First-principles data

zinc-blende Ge₀.₅Si₀.₅, O_Ge center, ordered model, charge -1, 1 unpaired electron, O relaxed off the site, like an interstitial beside a vacancy
functional: DFT (PBEsol)
remark: from a small supercell, whose images affect the defect strongly; rough, as an atom is too loosely held to be harmonic; the force constants are rough
O self-force constant along the softest principal axis: 1.6 eV/Å²
O self-force constant in the principal direction of intermediate stiffness: 3.9 eV/Å²
on-site spring constant k_max of oxygen in the direction of greatest stiffness: 35.6 eV/Å²